- Ru(0001) (clean surface), reaction Ru(tmm)(CO)3 → Ru(tmm)(CO)2* + CO* (Ru(tmm)(CO)3 = tricarbonyl(trimethylenemethane)ruthenium) at a full inhibitor layer of C6H6 (bound by C6H6 → C6H6*; 2.5 per nm²), less one molecule per cell,, A = 1.57 nm² per cell: r²SCAN+rVV10 Bader charge of the reacting C atom at the transition state 0.43 e
- gas-phase dissociative electron attachment e⁻ + NbCl4(SMe) → NbCl4⁻ + SMe: r²SCAN-D4//ωB97X-D3(BJ) (remark: not checked against measurements) thermodynamic energy threshold E_thr at 0 K -0.22 eV
- amorphous InGaZnO₄ with an O vacancy, quenched at a rate of 3 K/ps, N = 168 atoms, sample 2, EF − E_CBM = 0, with respect to ½O₂: hybrid DFT (HSE06) (remark: a learned potential made the glass; not checked against measurements) lowest defect formation energy over all sites, charge state +2 2.28 eV, lowest defect formation energy over all sites, charge state 0 2.79 eV
- gas-phase dissociative attachment (e + HCOCl → H + ClCO⁻, anion made up of weakly associated fragments): B2GP-PLYP-D3(BJ)//ωB97X-D3(BJ) (remark: not checked against measurements) thermodynamic energy threshold E_thr at 0 K 0.44 eV